Stillinger-Weber (force field) gives Cd5S3SeTe (#44) a lowest optical phonon at the zone centre (negative if imaginary) of 54.12 cm⁻¹. PBEsol+D3 predicts that a GaAl2BN4(100) slab (#82) (10.6 Å thick film) (remark: doubtful: it includes the strain energy of another functional's geometry) has a surface energy of 5.17 J/m2. HSE gives a neutral Ni vacancy (next to 4 Ge and 8 Ni) in TiNi6Ge (P4/mmm) (32-atom cell) a density of states within about 0.4 eV of the Fermi level of 0.275 states/eV per atom. optPBE-vdW gives an In2Ga2STe5(010) slab (#8) (6.2 Å thick film) (remark: doubtful: it includes the strain energy of another functional's geometry) a surface energy of 0.39 J/m2. r²SCAN predicts that a (10-10) film of CrPdP (about 11 Å thick, with Mo for the outermost Cr) (remark: doubtful) has a work function of 4.41 eV. vdW-DF-cx predicts that CdHg2S3 (#5) has a theoretical widest gap near the Fermi level of 1.293 eV and a theoretical gap between filled and empty levels of 1.293 eV. LDA gives the (110) surface of Ti3FeRh2 (P4/mmm) (6.2 Å film) a work function of 4.62 eV. LDA gives Mg3Sc4Al (#123) a density of states within about 0.2 eV of the Fermi level of 1.025 states/eV per atom.